compound, space group, case, functional, remark, result
rock-salt SiC, -, "+3.6% [111] uniaxial strain, lateral dimensions fixed", GFN1-xTB (tight binding), -, elastic strain energy 19.87 meV/atom; applied uniaxial stress (σ > 0 for tension) 18.67 GPa
GaAl6PAs6, Imm2, +4.5% shear strain between [010] and [100], GFN1-xTB (tight binding), -, elastic strain energy 2.687 meV/atom; stress in shear 0.876 GPa
ordered GaP0.4As0.4Sb0.2, R3m, biaxially strained by -1.6% in the (10-10) plane, PBE, -, elastic strain energy 4.992 meV/atom; average in-plane stress (tensile positive) -2.136 GPa
tetragonal BaO2, I4/mmm, -1.6% biaxial strain in the (100) plane, PBE, -, elastic strain energy 3.633 meV/atom; average in-plane stress (tensile positive) -2.099 GPa
ordered Sn0.75Si0.25C, P-43m, biaxially strained by +1.2% in the (001) plane, PBE, -, elastic strain energy 3.200 meV/atom; average in-plane stress (tensile positive) 2.846 GPa
eta2-AlCu, -, +1.2% uniaxial strain parallel to [001], PET-MAD-S 1.6 (machine-learned potential), -, elastic strain energy 0.933 meV/atom; applied uniaxial stress (σ > 0 for tension) 1.805 GPa
MnS, R-3m, +3.6% biaxial strain in the (0001) plane, PBEsol, doubtful, elastic strain energy 16.63 meV/atom
ordered W0.5Mo0.5O3, -, "two-dimensional structure, ε_biax = +2% in plane", PET-OMAD-S (machine-learned potential), -, elastic strain energy 8.806 meV/atom; mean in-plane 2D stress (positive = tensile) 3.707 N/m
ordered Hf0.25Ti0.75O2, C2/m, +0.8% uniaxial strain parallel to [001], PET-OMat-S (machine-learned potential), -, elastic strain energy 0.322 meV/atom; applied uniaxial stress (σ > 0 for tension) 1.203 GPa
ordered Sr0.5Ca0.5Mo0.5W0.5O4, I-4, biaxially strained by +1% in the (001) plane, PET-MAD-S 1.6 (machine-learned potential), -, elastic strain energy 1.305 meV/atom; average in-plane stress (tensile positive) 1.499 GPa
L10 CuNi, -, +2% uniaxial strain parallel to [100], PBE, -, elastic strain energy 2.372 meV/atom; applied uniaxial stress (σ > 0 for tension) 2.683 GPa
trigonal Te, P3221, +0.8% uniaxial strain along [11-20], PBE+D3(BJ), -, elastic strain energy 0.181 meV/atom; applied uniaxial stress (σ > 0 for tension) 0.238 GPa
ordered Si0.5Ge0.5, Cm, -1.5% uniaxial strain parallel to [100], PBEsol, -, elastic strain energy 2.093 meV/atom; applied uniaxial stress (σ > 0 for tension) -2.035 GPa
ordered Bi2PTe2.5Se0.5, P3m1, biaxially strained by +2% in the (10-10) plane, optB88-vdW, -, elastic strain energy 5.024 meV/atom; average in-plane stress (tensile positive) 1.272 GPa
ordered W0.5Mo0.5S1.5Se0.5, P3m1, -1.5% uniaxial strain parallel to [0001], GFN1-xTB (tight binding), doubtful: it relaxed to a cell whose proportions differ from the given one's by over 8%, elastic strain energy 1.187 meV/atom; applied uniaxial stress (σ > 0 for tension) -1.497 GPa
MgZn2O3, Imm2, "[001], [100] shear strain component = +1.8%", PET-OMAD-S (machine-learned potential), -, elastic strain energy 0.723 meV/atom; stress in shear 1.115 GPa
Li16Nb2N8O, R-3, biaxially strained by +1.5% in the (11-20) plane, PBE, -, elastic strain energy 2.121 meV/atom; average in-plane stress (tensile positive) 2.343 GPa
ordered Si1.5Ge1.5N4, Cc, "[001], [010] shear strain component = +3.6%", r²SCAN+rVV10, -, elastic strain energy 5.325 meV/atom; stress in shear 4.185 GPa
ordered Cs0.5K0.5Br, P-3m1, "biaxially strained by +1.5% in the (0001) plane, cell otherwise fixed", r2SCAN, -, elastic strain energy 1.378 meV/atom; average in-plane stress (tensile positive) 0.403 GPa
PtNi3GeSi3, Pm, "[010], [100] shear strain component = +3%", PET-OMat-S (machine-learned potential), -, elastic strain energy 3.349 meV/atom; stress in shear 2.705 GPa
rhombohedral Sb, R-3m, -0.5% uniaxial strain parallel to [11-20], PET-MAD-S 1.6 (machine-learned potential), -, elastic strain energy 0.123 meV/atom; applied uniaxial stress (σ > 0 for tension) -0.251 GPa
ordered ZnS0.6Te0.4, R3m, -2% uniaxial strain parallel to [11-20], PBEsol, -, elastic strain energy 2.716 meV/atom; applied uniaxial stress (σ > 0 for tension) -1.649 GPa
HfPtSe4, P2/m, biaxially strained by -1.2% in the (100) plane, PBE+D3(BJ), -, elastic strain energy 2.334 meV/atom; average in-plane stress (tensile positive) -1.318 GPa
AuSn8Sb, C222, biaxially strained by +0.75% in the (001) plane, PET-OMAD-S (machine-learned potential), -, elastic strain energy 0.552 meV/atom; average in-plane stress (tensile positive) 0.422 GPa